DFT results

| crystal | space group | functional | result |
|---|---|---|---|
| Ga8N5P3 | P3m1, No. 156 | PET-OMat-S (machine-learned potential) | shear modulus (Hill average) 63.55 GPa; Young's modulus (Hill average) 159.8 GPa; elastic constant C11 185.5 GPa; elastic constant C12 59.83 GPa; elastic constant C13 65.13 GPa; elastic constant C33 242.8 GPa |
| MoTiSTe3 | P3m1, No. 156 | rev-vdW-DF2 | volume 24.3 Å³/atom |